Within RPBE, the tetragonal LaMn₂Ge₂ (0 0 1) surface in No. 139 (slab: large) is found to have an E_ads(Cl) from RPBE of -2.48 eV.
Within RPBE, the tetragonal Ba₂O (0 0 1) surface in No. 129 is found to have an E_ads(Cl) from RPBE of -2.46 eV.
Within RPBE, the (131) surface of Ti6C5 in C2/m is found to have an E_ads(Cl) from RPBE of -2.234 eV.
The (112) surface of PmAlSi in I41md was studied in RPBE, where its E_ads(Cl) from RPBE equals -1.721 eV.